Computed values

Pd(100) slab, initially bare, with Cl surface coverage of 13.2 atoms per square nanometre, simulation cell with a 1.21 nm² cross-section parallel to the surface; rev-vdW-DF2//r²SCAN+rVV10 (remark: a rebuilt layer, which a real surface needn't reach; its electronic state is in doubt; r2SCAN+rVV10 missed its lab check on level shifts; r2SCAN+rVV10's magnetism here may be an artefact); work function 6.06 eV; Δφ vs. the unmodified surface 0.67 eV
amorphous In-Zn-O with In:Zn = 1:1, In atom (with a share of the trapped electrons; neighbours O at 2.13, 2.17, 2.19 and 2.45 Å; nearest metal Zn at 2.73 Å; 1.84 Å from the defect) at an O vacancy (charge 0; the missing O was bonded to 2 In and 2 Zn; nearest metals Zn at 1.7 Å, In at 1.8 Å, In at 2.1 Å, Zn at 2.3 Å and Zn at 3.0 Å); HSE06 ΔSCF on r²SCAN geometries (remark: not checked against measurements; a learned potential made the glass); XPS chemical shift ΔEb of the In 3d level relative to its mean in the defect-free film -0.49 eV